| formula | space group | system | method | remark | result |
|---|---|---|---|---|---|
| orthorhombic copper metasilicate (CuSiO3) | Pmma | Nb replacing Si (NbSi), 25% Nb-doped | DFT (r2SCAN) | not the ground state | net spin magnetisation per cell 3 Bohr magnetons; largest on-site spin moment 0.559 Bohr magnetons |
| rhombohedral Cs1 La1 Te2 | R3m | Bi replacing Te (BiTe) (site 1 of 2), substituted fraction x = 1/14 | r2SCAN+D4 | - | net spin magnetisation per cell 1 Bohr magnetons; largest on-site spin moment 0.481 Bohr magnetons |
| alpha-nickel molybdate | C2/m | Pt replacing Mo (PtMo) (site 1 of 2), substituted fraction x = 1/4 | PBE0-1/3 | - | net spin magnetisation per cell 8 Bohr magnetons; largest on-site spin moment 1.747 Bohr magnetons |
| trigonal O8 Si2 Sr3 V1 | P-3m1 | neutral Si vacancy (Vac_Si), 42-site supercell | DFT (r2SCAN) | - | net spin magnetisation per cell 5 Bohr magnetons; largest on-site spin moment 1.275 Bohr magnetons |
| tetragonal Ag1 Cl6 Fr2 Sc1 | I4/mmm | S replacing Cl (SCl), substituted fraction x = 1/18 | r2SCAN+D3(BJ) | - | net spin magnetisation per cell 1 Bohr magnetons; largest on-site spin moment 0.617 Bohr magnetons |
| trigonal F6 Na2 Th1 | P-31m | neutral F vacancy (VF), 27-site supercell | mBEEF | - | net spin magnetisation per cell 1.001 Bohr magnetons; largest on-site spin moment 0.317 Bohr magnetons |
| tetragonal Ga2 Mg1 N4 Sn1 | I-42m | vanadium replacing Sn, substituted fraction x = 1/4 | DFT (r2SCAN) | doubtful | net spin magnetisation per cell 0.998 Bohr magnetons |
| trirutile nickel tantalate | - | Mn replacing Ta (MnTa), substituted fraction x = 1/8 | r2SCAN-L | doubtful | net spin magnetisation per cell 10 Bohr magnetons |